Q: What does PBEsol+D3(BJ) give for GaMgN(100) surface (P4/nmm) (d<sub>slab</sub> = 6.3 Å) (remark: doubtful: it includes the strain energy of another functional's geometry)?
A: The γ<sub>surf</sub> is 1.88 J/m².

Q: What does r2SCAN+D3(BJ) give for Ba<sub>2</sub>S<sub>3</sub>(110) surface (I4<sub>1</sub>md) (d<sub>slab</sub> = 8.6 Å) (remark: doubtful: it includes the strain energy of another functional's geometry)?
A: The γ<sub>surf</sub> is 0.56 J/m².

Q: What does MEAM (force field) give for Cu<sub>3</sub>Pt(010) surface (C2/m) (d<sub>slab</sub> = 6.8 Å)?
A: The γ<sub>surf</sub> is 1.70 J/m².

Task: estimate the PET-OMAD-S (machine-learned potential) result for rhombohedral Al<sub>4</sub>C<sub>3</sub>(11-20) surface (d<sub>slab</sub> = 5.0 Å).
Answer: γ<sub>surf</sub> 2.07 J/m²

Q: What does BLYP give for Si<sub>6</sub>TaVW(110) surface (I4mm) (d<sub>slab</sub> = 6.8 Å) (remark: doubtful: it includes the strain energy of another functional's geometry)?
A: The γ<sub>surf</sub> is 1.54 J/m².

Task: estimate the GGA-PBEsol result for ClFTi(11-20) surface (P6<sub>3</sub>/mmc) (d<sub>slab</sub> = 6.1 Å) (remark: doubtful: it includes the strain energy of another functional's geometry).
Answer: γ<sub>surf</sub> -0.36 J/m²

Q: What does GGA-PBE give for Al<sub>2</sub>AsSb(11-20) surface (R3m) (d<sub>slab</sub> = 6.3 Å)?
A: The γ<sub>surf</sub> is 0.60 J/m².

Task: estimate the GGA-PBE result for Ag<sub>2</sub>Cl<sub>5</sub>Na<sub>3</sub>(11-20) surface (R-3m) (d<sub>slab</sub> = 8.1 Å).
Answer: γ<sub>surf</sub> 0.25 J/m²

Q: What does PET-OMat-S (machine-learned potential) give for O<sub>4</sub>TiZr(010) surface (Pc) (d<sub>slab</sub> = 9.9 Å)?
A: The γ<sub>surf</sub> is 0.62 J/m².

Q: What does GGA-PBEsol give for CdMgSSe(11-20) surface (P3m1) (d<sub>slab</sub> = 8.3 Å)?
A: The γ<sub>surf</sub> is 0.42 J/m².

Task: estimate the GGA-PBE result for Mo<sub>3</sub>Te<sub>3</sub>Tl(0001) surface (P6<sub>3</sub>/m) (d<sub>slab</sub> = 9.2 Å).
Answer: γ<sub>surf</sub> 0.71 J/m²

Q: What does DFT-LDA give for AlCoCu(110) surface (F-43m) (d<sub>slab</sub> = 5.8 Å) (remark: doubtful: it includes the strain energy of another functional's geometry)?
A: The γ<sub>surf</sub> is 1.71 J/m².

Task: estimate the PET-MAD-S 1.6 (machine-learned potential) result for the (010) surface of FeB-type YPt (Pnma) (4.5 Å film).
Answer: γ<sub>surf</sub> 1.40 J/m²

Q: What does PET-MAD-S 1.6 (machine-learned potential) give for O<sub>4</sub>TiW(001) surface (P2<sub>1</sub>/c) (d<sub>slab</sub> = 7.5 Å)?
A: The γ<sub>surf</sub> is 1.48 J/m².

Q: What does GGA-PBE give for WC-type NNb(11-20) surface (P-6m2) (d<sub>slab</sub> = 5.9 Å)?
A: The γ<sub>surf</sub> is 2.80 J/m².

Q: What does DFT-LDA give for B<sub>6</sub>Ca(110) surface (Pm-3m) (d<sub>slab</sub> = 11.7 Å) (remark: doubtful: it includes the strain energy of another functional's geometry)?
A: The γ<sub>surf</sub> is 3.23 J/m².